Simulation summary

With r2SCAN+rVV10, we obtain for the (001) surface of Ba2ScO4 (I4/mmm) (6.6 Å film) a workfunction of 4.27 eV.

With DFT-r2SCAN, we obtain for a neutral Al vacancy in SrTiPt2Al (I-4m2) (25-atom cell, from the pure elements) an E_form of 2.36 eV.

With DFT-HSE06, we obtain for BaPdIn (P213) (remark: doubtful: it includes the strain energy of another functional's geometry) an E_f of -0.70 eV per atom.

With optPBE-vdW, we obtain for a (0 1 0)-oriented surface of TiRu6Al5 intermetallic (#65) (thickness t = 6.3 Å) a workfunction of 4.84 eV.

With EAM (force field), we obtain for a (0 1 0)-oriented surface of Co4Pt3Ni intermetallic (#71) (thickness t = 9.3 Å) a γ_surf of 2.49 J m⁻².

Calculations on PtSeS (#156) with r2SCAN+D3(BJ) yield an energy of mixing ΔE_mix (reference states: PtS2 and PtSe2, both in space group P-3m1) of 11.64 meV per atom.

With DFT-r2SCAN, we obtain for Sr4Al3In intermetallic (#6) a density ρ of 2.966 g/cm^3, an average nearest-neighbor distance ⟨dNN⟩ of 3.034 Å, a lattice parameter along the a axis of 7.922 Å, a unit cell dimension b of 4.567 Å, a c-axis length of 8.855 Å and an angle β between the conventional lattice vectors a and c of 107.3 degrees.

Experiment gives Si0.5Ge0.5 (alloy, amorphous) an optical gap of 1.43 eV (film, hydrogenated a-Si,Ge:H, about 50 at.% Ge, magnetron sputtered, Tauc plot). With MN12-SX, we obtain for a neutral Ge vacancy (next to 1 Ge and 3 Si) in SiGe (Amm2) (under +1.5% of biaxial strain in the (10-10) plane, 32-atom cell) (remark: doubtful: the cell, or its vacuum, may be too small for this result) a calculated largest spacing between adjacent energy levels near the Fermi level of 0.748 eV and a calculated highest occupied to lowest unoccupied eigenvalue gap of 0.748 eV.

With r2SCAN+SOC, we obtain for the neutral carbon self-interstitial (C(i)) in Hf4C3O (#65) (32-atom simulation cell) a density of states within about 0.4 eV of the Fermi energy of 0.206 states/eV per atom.

With DFT-PBEsol, we obtain for arsenic incorporated on the copper sublattice (As(Cu)) in wurtz-stannite Cu2CdSiSe4 (1 in every 8 substituted) a calculated largest spacing between adjacent energy levels near the Fermi level of 0.458 eV and a calculated highest occupied to lowest unoccupied eigenvalue gap of 0.458 eV.

Measurements on undoped SrTa2O6 (orthorhombic, Pnma) find a band gap of 4.4 eV. With N12-SX, we obtain for barium incorporated on the strontium sublattice (Ba(Sr)) in alpha-SrTa2O6 (1 in every 4 substituted) a calculated largest spacing between adjacent energy levels near the Fermi level of 4.934 eV and a calculated highest occupied to lowest unoccupied eigenvalue gap of 4.934 eV.

With DFT-HSE06, we obtain for Ca3Y3AgS8 (calcium yttrium silver sulfide) (#166) a calculated largest spacing between adjacent energy levels near the Fermi level of 1.103 eV and a calculated highest occupied to lowest unoccupied eigenvalue gap of 1.103 eV.

Calculations on CsAuS2 (cesium gold sulfide) (#127) with DFT-HSE06 yield a calculated VBM–CBM gap of 2.13 eV.

With r2SCAN+D4, we obtain for a (0 1 0)-oriented surface of CdZn2Te3 (cadmium zinc telluride) (#44) (thickness t = 19.7 Å) a γ_surf of 0.40 J m⁻².

With PBEsol+D3, we obtain for the (100) surface of Mg2CdZn2Se5 (I-4m2) (8.2 Å film) a calculated smallest direct gap of 2.057 eV.

With r2SCAN+rVV10, we obtain for Pb2SnBr6 (lead tin bromide) (#12) a lattice parameter along the a axis of 7.576 Å, a unit cell dimension b of 4.375 Å, a c-axis length of 18.99 Å, a density ρ of 5.390 g/cm^3, an average nearest-neighbor distance ⟨dNN⟩ of 3.026 Å and a mean nearest-neighbour (NN) distance of tin for a coordination number of 6 of 3.002 Å.